Task: estimate the PET-OMAD-S (machine-learned potential) result for InBN₂ (space group P3m1) (remark: doubtful: the cell is unstable against strain in DFT).
Answer: C11 97.08 GPa, C12 249.0 GPa, C13 110.0 GPa, C33 546.9 GPa and C44 62.70 GPa